[PBE] Au2Cu (space group P-3m1), -0.75% biaxial strain in the (0001) plane (remark: doubtful): out-of-plane strain normal to (0001) = 0.880 %
[SCAN] CsHg4As3 (space group P4/mmm): theoretical bandgap energy = 0.00 eV